SnTi$_2$Sr$_2$BaO$_9$ [No. 156], +3% biaxial strain in the (11-20) plane / PBE (remark: doubtful) / hole eff. mass (directional harmonic avg.) 1.290 m_e